Simulation summary

| Crystal | Symmetry | Method | Average hole effective mass [mₑ] |
|---|---|---|---|
| RuAsP | P2/m | r²SCAN, averaged at 300 K | 0.27 |
| MnBr3 | R3 | r²SCAN+rVV10, averaged at 300 K | 7.86 |